Within r²SCAN+rVV10, YTe$_2$Se in Cmcm is found to have a DOS at E$_F$ with SOC of 0.16 per eV per atom.
GdMoO$_5$ in P2$_1$/c was studied in r²SCAN shifted to the HSE06 gap, where its optical absorption edge at 1 μm⁻¹ (direct transitions only) equals 3.89 eV, its calculated absorption onset energy minus bandgap equals 0.12 eV, its optical absorption edge at 10 μm⁻¹ (direct transitions only) equals 5.10 eV, its absorption coefficient at 589 nm from direct transitions equals 0.00 per μm and its ideal solar cell efficiency for a 0.5 μm thick absorber with direct absorption only equals 0.1 %.
YbIrGe$_3$ in I4mm was studied in DFT-r2SCAN, where its DOS at E$_F$ with SOC equals 0.78 per eV per atom.
Within DFT-r2SCAN, Sc$_3$NbCo$_4$ in I4/mmm is found to have a rigidity modulus of 74.5 GPa, an E of 186 GPa, a ν of 0.25, a ρ$_{calc}$ of 6.31 g/cc, an incompressibility K of 125 GPa and a universal anisotropy index A^U of 0.02.
Sc$_5$HfNi$_6$ in Immm was studied in DFT-r2SCAN, where its Hf–Ni nearest-neighbor distance equals 2.66 Å and its Sc–Ni nearest-neighbor distance equals 2.70 Å.
Within r²SCAN+rVV10, C$_{12}$H$_{12}$N$_2$O$_2$S$_2$ in P2$_1$/c is found to have an electron effective mass along the b axis of 6.5 m0, an effective mass of electrons at an angle of 7° to [101] of 19 m0 and an effective mass of electrons at an angle of 9° to [10$\bar{1}$] of 33 m0.
Within DFT-r2SCAN, BaZrGeO$_5$ in C2/c is found to have a formation energy from the elements of -2.95 eV/atom.
La2NpS5 in Pnma was studied in DFT-r2SCAN, where its principal component of the electric field gradient at the lanthanum site equals 7.68 ×10²¹ V/m², its EFG asymmetry parameter η at the La site equals 0.20, its La quadrupolar coupling magnitude equals 38.3 MHz and its highest nuclear quadrupole resonance frequency of lanthanum equals 8.17 MHz.